First-principles data

With PET-OMAD-S (machine-learned potential), we obtain for BaRh2GeP (I4mm, #107) a cell volume per atom of 20.1 Å³/atom.